Calculated properties

* RbSc15O4 (P6_3/mmc): DFT (r2SCAN) cell volume per atom 20 Å³/atom
* NaLuP2S6(001) surface (C2): r2SCAN+rVV10 IE (semilocal DFT) 6.98 eV, E_vac − E_CBM (semilocal DFT) 4.04 eV
* CuBe3CoO5 (P6_3mc): r2SCAN+U ΔEf -2.2 eV per atom
* CuGe7V8O32 (Cm): hybrid DFT (HSE06) ΔEf -2.1 eV per atom
* DyRh2B2(001) surface (I4/mmm): DFT (r2SCAN) adsorption energy of intact CH4 (r²SCAN) -0.09 eV
* Hf9Pd4Au (P4/mmm): DFT (r2SCAN) cell volume per atom 19 Å³/atom
* (CO2)2(SO3) (P2_1), (011) facet: r2SCAN+rVV10 surface energy 0.1 J/m^2
* ScTaC2 (I41/amd): DFT (r2SCAN) ΔEf -0.8 eV per atom
* Cs3Sc4Se8 (R-3m): r2SCAN+rVV10 bulk modulus K 39 GPa
* CuGa3O5 (C2/m): r2SCAN+U+rVV10 modulus of rigidity 66 GPa, E-modulus 176 GPa
* CsKMo3O10 (Pnma): r2SCAN+U+rVV10 mass density 4.30 g/cc, energy above the lowest-energy combination of other phases 18 meV/atom
* Hf2Zr2TiC3N2 (C2/m): DFT (r2SCAN) mass density 9.05 g/cc, energy above the lowest-energy combination of other phases 41 meV/atom, atomisation energy per atom 7.53 eV per atom, DOS at EF 0.23 per eV per atom
* CdAl3PbAs5 (P1): DD-r2SCANH with spin-orbit coupling calculated Eg 1.1 eV
* B20 cobalt monosilicide(201) surface (P2_13), without spin polarization: DFT (r2SCAN) vacuum work function 4.9 eV [measured: CoSi (P213): work function = 4.87 eV (polycrystal)]
* Ir4Be3Zn (P4/mmm): DFT (r2SCAN) cell volume per atom 12 Å³/atom
* CaHgMo2O8 (P-1): r2SCAN+rVV10 calculated Eg 2.8 eV
* Y3Au7Sn3 (P63/m): DFT (r2SCAN) ΔEf -0.7 eV per atom
* Co2GaO6 (P4_2/mnm): DFT (r2SCAN) calculated Eg 0.0 eV
* Hf2NbMo2C4H (C2/m): DFT-PBEsol cell volume per atom 11 Å³/atom
* Na8SiO6 (P6_3cm): hybrid DFT (HSE06) calculated lowest direct bandgap 3.60 eV
* Ca4Ga4Al2O12(O2) (C2): hybrid DFT (HSE06) calculated band gap in the presence of spin-orbit coupling 4.49 eV, energy above the lowest-energy combination of other phases 21 meV/atom
* Ba2SrUO6 (Fm-3m): hybrid DFT (HSE06) cell volume per atom 18 Å³/atom
* Zr7C6 (R-3): DFT (r2SCAN) mass density 6.41 g/cc, energy above the lowest-energy combination of other phases -10 meV/atom, atomisation energy per atom 7.57 eV per atom, DOS at EF 0.17 per eV per atom
* LiCaSb (F-43m): r2SCAN+rVV10 magnetic moment per atom 0.0 μB/atom
* SrWN2(11-22) surface (P6_3/mmc): DFT (r2SCAN) vacuum work function 2.7 eV
* MgGa2SiN4 (Pmn21): DFT (r2SCAN) bulk modulus K 193 GPa
* La3NTe3 (Pnma): r2SCAN+rVV10 cell volume per atom 31 Å³/atom
* Cs2PdSb2 (Cmcm): r2SCAN+rVV10 calculated Eg 0.0 eV
* Ca2MgTe3(010) surface (Cmc2_1): r2SCAN+rVV10 surface energy 0.6 J/m^2
* Ta5Fe5Ru5Ga3Al2 (P4/nmm): DFT (r2SCAN) mass density 11.64 g/cc, energy above the lowest-energy combination of other phases 41 meV/atom, atomisation energy per atom 5.98 eV per atom, DOS at EF 0.28 per eV per atom
* BeAl2GeN4 (I-42m): evGW0 from r2SCAN smallest direct gap from eigenvalue self-consistent GW0 5.36 eV
* MgSi2O5(111) surface (C2/c): DFT (r2SCAN) surface energy 1.0 J/m^2